DFT results

| Compound | Functional | Remark | Result |
|---|---|---|---|
| film of rhombohedral KPrTe2(0001) on hexagonal MoTe2(0001) | r²SCAN+rVV10 | - | work of separation 0.225 J/m²; shortest distance across 3.46 Å; interface dipole -1.53 eV |
| P63/mmc MnBi(10-10) on R-3m Al4C3(0001) | r²SCAN+rVV10 | this method failed a lab check: work of separation | work of separation 0.409 J/m² |
| film of orthorhombic PtF4(010) on tetragonal Sr3Ti2O7(001) | r²SCAN+rVV10 | - | work of separation 1.24 J/m²; shortest distance across 2.52 Å; interface dipole 5.57 eV |
| film of tetragonal CuAl2(110) on cubic YB6(111) | r²SCAN+rVV10 | - | work of separation 1.80 J/m²; shortest distance across 2.16 Å; contact potential 0.385 eV |